{"compound": "tetragonal MoTi6Ge", "space_group": "#139", "method": "r2SCAN", "net magnetization [μB per atom]": 0.68}
{"compound": "MgCuGe", "space_group": "P4/nmm", "method": "PBEsol", "net magnetization [μB per atom]": 0.00}
{"compound": "monoclinic Na2H2O", "space_group": "#8", "method": "r2SCAN", "heat of formation [eV atom⁻¹]": -0.97}
{"compound": "hexagonal CaLiSb", "space_group": "#189", "system": "carriers: both", "method": "HSE06 with spin-orbit coupling where it matters", "CBM effective mass [m₀]": 0.31}
{"compound": "tetragonal Ni2RaAs2", "space_group": "#139", "method": "r²SCAN, from the optical spectrum", "intraband plasma energy ħω_p [eV]": 4.59}
{"compound": "triclinic CsSbCO3F2", "space_group": "#2", "method": "G0W0@r²SCAN", "minimum direct band gap Eg (G0W0 on r2SCAN) [eV]": 7.15, "difference between the direct and fundamental band gaps (G0W0 from r2SCAN) [eV]": 0.10}
{"compound": "hexagonal Lu3As2Te", "space_group": "#194", "method": "r²SCAN+rVV10", "net magnetization [μB per atom]": 0.00}
{"compound": "orthorhombic SnCo2YC", "space_group": "#63", "method": "r2SCAN", "solar absorptance αs (flat surface) [%]": 49, "quasi-static Q_LSPR (−ε1/ε2) at 532 nm": 0.03, "power reflection coefficient at 532 nm [%]": 49, "daylight transmittance at a film thickness of 10 nm [%]": 26, "polarization contrast in reflectance at 532 nm [points]": 23}
{"compound": "rhombohedral MgPb2TeO6", "space_group": "#146", "method": "r2SCAN", "static dielectric constant ε0": 128.4}
{"compound": "orthorhombic YSBr", "space_group": "#59", "method": "r2SCAN", "CBM effective mass [m₀]": 0.99}
{"compound": "monoclinic Ga2BaSi2O8", "space_group": "#15", "method": "r2SCAN", "static dielectric constant ε0": 7.9, "experiment": "Ga2BaSi2O8 (phase not stated): static permittivity = 7.6 (ceramic, microwave frequency)"}
{"compound": "monoclinic BiNaP2S6", "space_group": "#7", "method": "at 0 K, r²SCAN+rVV10", "largest clamped electro-optic coefficient [pm/V]": 24.28, "maximum clamped electro-optic figure of merit n³r [pm/V]": 412.4, "maximum clamped EO figure of merit n³r/εr (εr in the field direction) [pm/V]": 20.73}
{"compound": "monoclinic Mo5VK2S6", "space_group": "#6", "method": "PBE", "smallest principal plasma frequency [eV]": 0.15, "ωp (maximum over directions) [eV]": 2.96, "root-mean-square band velocity at EF [10⁵ m/s]": 3.06, "ρλ figure of merit [10⁻¹⁶ Ω m²]": 67.6, "ρλ along the best axis [10⁻¹⁶ Ω m²]": 22.9, "net transport spin polarization along the majority-spin direction [%]": 0.0}
{"compound": "cubic PtKO3", "space_group": "#221", "method": "r2SCAN", "heat of formation [eV atom⁻¹]": -0.68}
{"compound": "orthorhombic FeLa3N4", "space_group": "#47", "method": "HSE06", "electronic band gap at the HSE06 level [eV]": 0.00}
{"compound": "trigonal Be2MoB2", "space_group": "#164", "method": "a learned potential, on a structure that the potential relaxed and DFT didn't", "volume after relaxation with a machine-learning interatomic potential instead of DFT [Å³/atom]": 9.05, "energy of formation ΔEf from a machine-learned interatomic potential at the geometry optimized with that potential rather than DFT [eV atom⁻¹]": -0.083, "machine-learned force field energy above the hull of competing phases (MLFF-optimised geometry, not optimised by DFT) [meV per atom]": 183}